Calculated properties

monoclinic ScGa3O6 [Cm] by DFT-PBEsol => smallest first-neighbour distance of oxygen 1.835 Å, first-shell O bond distance (max.) 2.158 Å